Calculated properties

PBE gives AuAg2AsO4 (I-42m) (remark: doubtful) a DOS near E_F (about ±0.2 eV) of 0.093 states/eV per atom.
PBE+rVV10L predicts that KPdIn (F-43m) (at 1.5 GPa) has a DOS near E_F (about ±0.2 eV) of 0.522 states/eV per atom.
PBE+D3(BJ) predicts that trigonal VAsH (#156) has a DOS near E_F (about ±0.2 eV) of 0.569 states/eV per atom.
r²SCAN predicts that VRuN (I-4m2) has a DOS near E_F (about ±0.2 eV) of 0.786 states/eV per atom.
PBE predicts that a two-dimensional structure of VTaAs2Br2 (biaxial in-plane strain ε = +1%) has a DOS near E_F (about ±0.2 eV) of 0.606 states/eV per atom, a spin polarization near E_F of -34.75 % and a largest local magnetic moment (spin contribution) of 1.127 Bohr magnetons.
LDA predicts that tetragonal TiS2 (#137) (under 8 GPa) (remark: doubtful) has a DOS near E_F (about ±0.2 eV) of 0.132 states/eV per atom.
PBEsol predicts that orthorhombic ordered Hf0.5Ti0.5N (#59) has a DOS near E_F (about ±0.2 eV) of 0.325 states/eV per atom.
PW91 predicts that Mn6ZnGeC2 (P4/mmm) (+4.5% shear strain between [100] and [001]) has a DOS near E_F (about ±0.2 eV) of 0.742 states/eV per atom, a spin polarization near E_F of -42.72 % and a largest local magnetic moment (spin contribution) of 2.344 Bohr magnetons.
PBE predicts that PdRu3Ge2Si2 (Pm) has a DOS near E_F (about ±0.2 eV) of 0.442 states/eV per atom.
PBE gives orthorhombic PtGe a DOS near E_F (about ±0.2 eV) of 0.268 states/eV per atom.
PBEsol gives Li2AuGa (F-43m) (at 5 GPa) a DOS near E_F (about ±0.2 eV) of 0.281 states/eV per atom and a mean carrier speed at the Fermi energy of 10.78 10⁵ m/s.
PBE predicts that Ag5InSn2 (Pmm2) (at 2 GPa) has a DOS near E_F (about ±0.2 eV) of 0.282 states/eV per atom.